Simulation summary

At the DFT-PBEsol level, Al₃As₂InP₂ (Pmm2) (+3% equibiaxial strain in (010), other strain components zero) (remark: doubtful) shows a static relative permittivity of 13. At the DFT-PBE level, SnF2 (P41212) (+1% biaxial strain in the (110) plane) shows a static relative permittivity of 14. As measured, Hf0.5Zr0.5O2 (alloy, Pca21) has a static permittivity of 33.66 (at 100 kHz, 12 nm ALD ferroelectric film between TiN electrodes, annealed at 500 °C, from butterfly-shaped voltage sweep, capacitance-voltage). At the DFT-PBEsol level, ordered Hf₀.₅Zr₀.₅O₂ (P-4m2) shows a static relative permittivity of 55. At the DFT-PBE level, YbO (Fm-3m) shows a static relative permittivity of 18. In the lab, Ti0.5Si0.5O2 (alloy) shows a static permittivity of 23 (sol-gel film calcined at 600 C, 0.5 kHz to 13 MHz, approximate). At the DFT-PBEsol level, TiSiO₄ (titanium orthosilicate) (Cmmm) (remark: doubtful) shows a static relative permittivity of 103. At the DFT-PBEsol level, cubic indium germanate shows a static relative permittivity of 20. According to DFT-PBEsol, CsF₄Lu (R-3m) (in the unit cell of RbLuF₄) has a static relative permittivity of 11. At the DFT-PBE level, zircon-type scandium phosphate (under biaxial strain of +1% in the (001) plane) shows a static relative permittivity of 12.